Computed values

As measured, Pt3Si (C2/m) has a density of 17.56 g/cm³ (α, low-temperature, GePt3 type). r²SCAN predicts that monoclinic Pt3Si has a shear modulus of 63.1 GPa, a Young's modulus of 173 GPa, a Poisson ratio of 0.37, a density of 17.1 g/cm³, a hydrostatic bulk modulus of 217 GPa and a universal anisotropy index of 0.35.
r²SCAN+rVV10 predicts that Ag6PaCl12 (R-3) has an energy of formation of -1.11 eV/atom.
r²SCAN predicts that YScHf2N4 (Imma) has a wavelength (dip in reflectance) of 470 nm and a reflectance (dip in reflectance) of 1 %.
r²SCAN gives La5Pd2Au5 (C2/m) a states at the Fermi level of 0.59 per eV per atom.
r²SCAN predicts that BaSn(PO4)2 (P-3) has a bulk modulus of 54 GPa.
r²SCAN gives YVRu2 (P4/mmm) an electrons per atom (filled shells, Y 4d) of 2.2, a band centre from the Fermi level (filled shells, Y 4d) of -2.33 eV, an electrons per atom (filled shells, V 3d) of 3.7, a band centre from the Fermi level (filled shells, V 3d) of -2.73 eV, an electrons per atom (filled shells, Ru 4d) of 7.4 and a band centre from the Fermi level (filled shells, Ru 4d) of -2.66 eV.
r²SCAN predicts that Zn14GaAl (P4/mmm) (remark: elastically unstable) has a density of 7.16 g/cm³.
r²SCAN gives ordered Sr0.75Ca0.25Mg2 (R3m) a plasma frequency of 4.20 eV, a rms Fermi velocity of 5.07 ×10⁵ m/s, a resistivity times mean free path of 16.0 ×10⁻¹⁶ Ω m², a lowest plasma frequency of 4.18 eV, a highest plasma frequency of 4.23 eV and a resistivity times mean free path along best axis of 15.9 ×10⁻¹⁶ Ω m².
r²SCAN predicts that monoclinic SrNb2O6 has an electron mass (at 6° from the normal to the bc plane) of 1.2 m_e, an electron mass (at 6° from c) of 2.2 m_e and an electron mass (along b) of 6.8 m_e.
r²SCAN+U gives CrSbO4 (Cmmm) an electrons per atom (filled shells, Cr 3d) of 4.0, a band centre from the valence band top (filled shells, Cr 3d) of -2.47 eV, an electrons per atom (filled shells, Sb 5s) of 0.7, a band centre from the valence band top (filled shells, Sb 5s) of -9.44 eV, an electrons per atom (filled shells, Sb 5p) of 1.1 and a band centre from the valence band top (filled shells, Sb 5p) of -6.07 eV.
r²SCAN+rVV10 gives Na2PbUTe4 (P2/m) a computed least direct gap of 0.66 eV and a computed band gap with spin-orbit coupling of 0.45 eV.
r²SCAN predicts that TaAlGe (C2/c) has an electrons per atom (filled shells, Ge 4p) of 2.7 and a band centre from the Fermi level (filled shells, Ge 4p) of -3.89 eV.
r²SCAN+rVV10 gives US4Cl (P-1) an electron mass within layers of 4.7 m_e, an electron density of states mass of 8.4 m_e, an effective density of conduction states at 300 K of 6.1e+20 per cm³, a distance to the next conduction band of its spin of 0.06 eV, a hole mass of 3.6 m_e and a hole mass within layers of 2.5 m_e.
r²SCAN+rVV10 predicts that CsRb2PuI8 (P2/m) has a sizes of spin moments (with spin-orbit coupling, Pu) of 4.24 μB.
r²SCAN gives YSc2AgC (P4/mmm) a plasma frequency of 2.88 eV, a rms Fermi velocity of 3.52 ×10⁵ m/s, a resistivity times mean free path of 21.2 ×10⁻¹⁶ Ω m², a lowest plasma frequency of 1.90 eV, a highest plasma frequency of 3.26 eV and a resistivity times mean free path along best axis of 17.1 ×10⁻¹⁶ Ω m².
r²SCAN gives Mn2Pt3Cu3 (Pmmm) a resistivity times mean free path along worst axis of 28.7 ×10⁻¹⁶ Ω m².
r²SCAN predicts that Co2Ni2Ir (C2/m) has a magnetisation of 1.26 T and a spin polarisation at Fermi level of -60 %.
r²SCAN gives TiVMoRh (P4mm) a nearest neighbours (V–Mo) of 2.58 Å and a nearest neighbours (Ti–Rh) of 2.67 Å.
HSE06 gives TlPbIn2Br6 (R3) a computed band gap of 0.39 eV.
r²SCAN gives CeCo12B6 (R-3m) a mean Bader basin volume (Ce) of 18.3 Å³, a mean Bader basin volume (Co) of 10.2 Å³ and a mean Bader basin volume (B) of 7.7 Å³.
r²SCAN predicts that Co3SnGe2 (P6/mmm) has a nearest neighbours (Co–Ge) of 2.40 Å and a nearest neighbours (Co–Sn) of 2.56 Å.
r²SCAN+U gives Cu2NiO4 (C2/m) (remark: elastically unstable) an elastic constant (C11) of 97.7 GPa, an elastic constant (C12) of 46.0 GPa, an elastic constant (C13) of 51.1 GPa, an elastic constant (C22) of 264 GPa, an elastic constant (C23) of 50.7 GPa and an elastic constant (C33) of 189 GPa.
r²SCAN+rVV10 predicts that NaPuSnBr6 (P-31c) has a site moments (Pu) of 4.80 μB.
r²SCAN+rVV10 predicts that CsLaCl4 (Pnma) has a mean Bader basin volume (Cs) of 36.1 Å³, a mean Bader basin volume (La) of 20.0 Å³ and a mean Bader basin volume (Cl) of 29.3 Å³.